Computed values

Hf(NEtMe)4 adsorbed on α-cristobalite SiO2(101) with 2.4 OSiMe3 and 2.4 OH per nm² (undissociated, 0.61 molecules/nm²) was studied in r2SCAN+rVV10 (remark: one of several forms of this termination), where its shortest nonbonded Hf···H distance between adsorbate Hf and surface H equals 3.25 Å and its largest-magnitude change in Hf-N bond length on adsorption (signed) equals 0.011 Å.
Hf(NEt2)4 adsorbed on amorphous Si3N4 with 4.3 NH2 and 4.3 NH per nm² (coverage 0.43 per nm², intact) was studied in r2SCAN+rVV10 (remark: one small patch, and a learned potential made the glass; the surface is metastable, as it has a lower form), where its shortest nonbonded Hf···H distance between adsorbate Hf and surface H equals 2.90 Å, its largest-magnitude change in Hf-N bond length on adsorption (signed) equals 0.014 Å and its largest-magnitude change in C-H bond length on adsorption (signed) equals 0.010 Å.
Within r2SCAN+rVV10, HfCl4 on the mono-H-terminated diamond(100)-(2×1) surface, one H per dimer atom (undissociated, 0.99 molecules/nm²) is found to have a shortest nonbonded Hf···H distance between adsorbate Hf and surface H of 3.45 Å and a largest-magnitude change in Hf-Cl bond length on adsorption (signed) of 0.004 Å.